According to r2SCAN meta-GGA, Zr5HfN4 [C2/m, No. 12] has an intensity reflection coefficient at 450 nm of 47 %, an intensity reflection coefficient at 550 nm of 55 %, an intensity reflection coefficient at 633 nm of 54 % and an intensity reflection coefficient at 650 nm of 54 %.
At the r2SCAN meta-GGA level, Mo2ZnBaO8 [P-3m1, No. 164] shows an elastic modulus c11 of 110 GPa, an elastic modulus c12 of 63.7 GPa, an elastic modulus c13 of 41.8 GPa, an elastic modulus c33 of 80.5 GPa, an elastic modulus c44 of 18.3 GPa and an elastic modulus c14 of 4.4 GPa.